DFT results

1. InGaZnO4 (amorphous, quench rate = 3 K/ps), O atom (bonded to 2 Ga and 1 Zn at 1.84 to 1.98 Å), defect-free, quenched sample 3: HSE06 on r2SCAN geometries (remark: such values missed their lab check; a learned potential made the glass) ¹⁷O quadrupole coupling constant (C_Q) 4.86 MHz
2. amorphous InGaZnO_x (In/Ga/Zn molar ratio 1/4/1), O atom (bonded to 1 In and 2 Ga at 1.83 to 2.25 Å), defect-free, quenched sample 1: HSE06 on r2SCAN geometries (remark: such values missed their lab check; a learned potential made the glass) ¹⁷O quadrupole coupling constant (C_Q) 5.49 MHz
3. glassy In2O3, O atom (bonded to 3 In; 3.05 Å from the defect) at interstitial H (charge +1; as a hydroxyl; nearest metals In at 2.7 Å, In at 2.8 Å, In at 3.1 Å, In at 3.2 Å and In at 3.2 Å): r²SCAN (remark: such values missed their lab check; a learned potential made the glass; includes a lasting rearrangement of the glass) ¹⁷O quadrupole coupling constant (C_Q) 4.44 MHz, asymmetry parameter η of the electric field gradient tensor 0.45
4. amorphous In-Zn oxide (In:Zn = 1:3), O atom (bonded to 1 In and 3 Zn; 2.72 Å from the defect) at interstitial H (charge -1; as a hydroxyl; nearest metals Zn at 2.4 Å, Zn at 2.5 Å, Zn at 2.6 Å, Zn at 2.6 Å and Zn at 2.7 Å): r²SCAN (remark: such values missed their lab check; a learned potential made the glass; it may ionize in a larger cell; metals trap two of the electrons, and in HSE06 such forms are almost never as stable as charge +1) ¹⁷O quadrupole coupling constant (C_Q) -2.54 MHz, asymmetry parameter η of the electric field gradient tensor 0.21